formula, space group, method, calculated minimum direct band gap [eV]
Y2SiBr2, R-3m, HSE06, 0.88